crystal; symmetry; method; result
PtAlSi (platinum aluminum silicide); F-43m, no. 216; DFT-r2SCAN; "avg. Bader vol. (Pt) 29.0 Å^3; avg. Bader vol. (Al) 5.5 Å^3; avg. Bader vol. (Si) 14.3 Å^3"
Cr4Si2O7Cl2; Pc, no. 7; r2SCAN+U; "avg. Bader vol. (Cr) 12.4 Å^3; avg. Bader vol. (Si) 2.8 Å^3; avg. Bader vol. (O) 14.5 Å^3; avg. Bader vol. (Cl) 28.6 Å^3"
CuCrSnS4; Imma; DFT-r2SCAN; "avg. Bader vol. (Cu) 14.3 Å^3; avg. Bader vol. (Cr) 9.8 Å^3; avg. Bader vol. (Sn) 14.3 Å^3; avg. Bader vol. (S) 23.4 Å^3"
Ca8Mn5Ti3O24 (calcium manganese titanium oxide); P4/mmm, no. 123; r2SCAN+U; "avg. Bader vol. (Ca) 11.7 Å^3; avg. Bader vol. (Mn) 6.3 Å^3; avg. Bader vol. (Ti) 6.3 Å^3; avg. Bader vol. (O) 12.0 Å^3"
intermetallic Pd4Ag2Au3; C2/m, no. 12; DFT-r2SCAN; "avg. Bader vol. (Pd) 15.6 Å^3; avg. Bader vol. (Ag) 15.1 Å^3; avg. Bader vol. (Au) 17.8 Å^3"
intermetallic Ca2Au5Al3; Cmc21, no. 36; DFT-r2SCAN; "avg. Bader vol. (Ca) 12.9 Å^3; avg. Bader vol. (Au) 28.3 Å^3; avg. Bader vol. (Al) 9.6 Å^3"
LaSnOSe2; P4/nmm; r2SCAN+rVV10; "avg. Bader vol. (La) 19.4 Å^3; avg. Bader vol. (Sn) 21.3 Å^3; avg. Bader vol. (O) 12.8 Å^3; avg. Bader vol. (Se) 32.3 Å^3"
Zr5In2Ge2 (zirconium indium germanide); Cmce, no. 64; DFT-r2SCAN; "avg. Bader vol. (Zr) 17.0 Å^3; avg. Bader vol. (In) 30.6 Å^3; avg. Bader vol. (Ge) 23.4 Å^3"
AgCuS4 (silver copper sulfide); P2/c, no. 13; DFT-r2SCAN; "avg. Bader vol. (Ag) 19.3 Å^3; avg. Bader vol. (Cu) 12.6 Å^3; avg. Bader vol. (S) 21.1 Å^3"
intermetallic ZrRhPdGa; I-4m2, no. 119; DFT-r2SCAN; "avg. Bader vol. (Zr) 12.6 Å^3; avg. Bader vol. (Rh) 18.7 Å^3; avg. Bader vol. (Pd) 17.9 Å^3; avg. Bader vol. (Ga) 14.2 Å^3"
RbICl4; I4/mcm, no. 140; r2SCAN+rVV10; "avg. Bader vol. (Rb) 26.5 Å^3; avg. Bader vol. (I) 28.0 Å^3; avg. Bader vol. (Cl) 33.5 Å^3"
Zr9Al4O3 (zirconium aluminum oxide); P63/mmc, no. 194; DFT-r2SCAN; "avg. Bader vol. (Zr) 18.0 Å^3; avg. Bader vol. (Al) 19.4 Å^3; avg. Bader vol. (O) 10.5 Å^3"
Rb2PbHgI6 (rubidium lead mercury iodide); P1, no. 1; r2SCAN+rVV10; "avg. Bader vol. (Rb) 31.4 Å^3; avg. Bader vol. (Pb) 27.9 Å^3; avg. Bader vol. (Hg) 27.6 Å^3; avg. Bader vol. (I) 54.6 Å^3"
orthorhombic BaSi2; Pnma; DFT-r2SCAN; "avg. Bader vol. (Ba) 28.9 Å^3; avg. Bader vol. (Si) 29.8 Å^3"
RbRaNbS4 (rubidium radium niobium sulfide); P21/m, no. 11; r2SCAN+rVV10; "avg. Bader vol. (Rb) 29.0 Å^3; avg. Bader vol. (Ra) 31.0 Å^3; avg. Bader vol. (Nb) 14.2 Å^3; avg. Bader vol. (S) 36.3 Å^3"
PbTiTeO6; P-31c, no. 163; DFT-r2SCAN; "avg. Bader vol. (Pb) 22.1 Å^3; avg. Bader vol. (Ti) 6.9 Å^3; avg. Bader vol. (Te) 8.6 Å^3; avg. Bader vol. (O) 14.9 Å^3"
intermetallic CoIr2Al3; P4/mmm, no. 123; DFT-r2SCAN; "avg. Bader vol. (Co) 17.3 Å^3; avg. Bader vol. (Ir) 22.9 Å^3; avg. Bader vol. (Al) 4.5 Å^3"
intermetallic La8GaAl2; C2/m, no. 12; DFT-r2SCAN; "avg. Bader vol. (La) 30.1 Å^3; avg. Bader vol. (Ga) 34.4 Å^3; avg. Bader vol. (Al) 35.2 Å^3"
rhodium sesquioxide(II); -; DFT-r2SCAN; "avg. Bader vol. (Rh) 11.7 Å^3; avg. Bader vol. (O) 9.1 Å^3"
In5Ti2Cl12; C2/m; r2SCAN+U+rVV10; "avg. Bader vol. (In) 26.8 Å^3; avg. Bader vol. (Ti) 9.6 Å^3; avg. Bader vol. (Cl) 28.7 Å^3"
Cs2BaUSe4 (cesium barium uranium selenide); P2/m, no. 10; r2SCAN+rVV10; "avg. Bader vol. (Cs) 40.2 Å^3; avg. Bader vol. (Ba) 27.9 Å^3; avg. Bader vol. (U) 21.9 Å^3; avg. Bader vol. (Se) 40.4 Å^3"
SrRh2B2N; I4/mmm; DFT-r2SCAN; "avg. Bader vol. (Sr) 15.6 Å^3; avg. Bader vol. (Rh) 17.1 Å^3; avg. Bader vol. (B) 5.7 Å^3; avg. Bader vol. (N) 14.2 Å^3"
C7H2F4N2O; P21/c; r2SCAN+rVV10; "avg. Bader vol. (C) 7.6 Å^3; avg. Bader vol. (H) 2.3 Å^3; avg. Bader vol. (O) 17.9 Å^3; avg. Bader vol. (N) 14.5 Å^3; avg. Bader vol. (F) 15.5 Å^3"
Ba3MgPa2O9 (barium magnesium protactinium oxide); P-3m1, no. 164; DFT-r2SCAN; "avg. Bader vol. (Ba) 23.9 Å^3; avg. Bader vol. (Mg) 4.8 Å^3; avg. Bader vol. (Pa) 15.0 Å^3; avg. Bader vol. (O) 14.9 Å^3"